First-principles data

| formula | space group | method | largest shear thickness coupling k2 [%] | largest clamped film e31f [C/m²] | largest harvesting figure [GPa] |
|---|---|---|---|---|---|
| GeSi | P-6m2 | r2SCAN meta-GGA | 0.1 | 0.08 | 0.06 |
| tetragonal FePtSb$_{2}$Zr$_{2}$ | I$\bar{4}$2d | r2SCAN meta-GGA | 1.8 | 0.80 | 2.5 |